Computed values

Within BEEF-vdW, HfTiS2Se2 in C2/m is found to have an electronic density of states near the Fermi level (within about 0.4 eV) of 0.350 states/eV per atom.

Within PBEsol, dicalcium cuprate in Immm is found to have an electronic density of states near the Fermi level (within about 0.4 eV) of 0.127 states/eV per atom.